Computed values

Crystal	Space group	System	Method	Remark	Defect formation energy [eV]
ordered YIn0.5Al0.5N2	Pm	neutral aluminum monovacancy (V_Al), supercell size: 32 atoms, reference: pure elements	DFT (LDA)	doubtful: it includes the strain energy of another functional's geometry	8.4